crystal	space group	system	functional	result
Hf2Ti2In2AlGa	Pmm2, No. 25	-	HSE12	calculated energy band gap 0.00 eV
In4Al2P3As3	P3m1, No. 156	-	GGA-PBEsol	volume per atom 24.9 A^3/atom
EuRuAs	P4/nmm, No. 129	-	r2SCAN+D3(BJ)	volume per atom 20.5 A^3/atom
Ba3MoS6	C2/m, No. 12	-	GGA-PBEsol	ΔE_f -1.33 eV atom⁻¹
Ba3Sc2Cr2As2O5	I4/mmm	-	GGA-PBEsol	magnetization M 0.00 μB/atom
HfPtTe4	P1, No. 1	-	r2SCAN+D3(BJ)	ΔE_f -0.62 eV atom⁻¹
YCu2Si	Cmcm	-	r²SCAN	lattice parameter along the a axis 3.986 Å; b-axis length 10.06 Å; unit-cell edge length c 6.489 Å; ρ 6.232 g/cc; mean nearest-neighbor separation 2.563 Å
Sn6NO	R-3, No. 148	cell parameters taken from V6NO	vdW-DF-cx	DOS near E_F (about ±0.2 eV) 0.451 states/eV per atom
PtCd7	Fm-3m, No. 225	-	GGA-PBEsol	volume per atom 19.2 A^3/atom
NbV3Rh12	Im-3m, No. 229	-	r²SCAN	ΔE_f -0.45 eV atom⁻¹
GaAl2B5N8	P3m1, No. 156	-	vdW-DF2	volume per atom 12.2 A^3/atom
Ga2AlAs3	C222, No. 21	-	M11	calculated minimum direct band gap 5.524 eV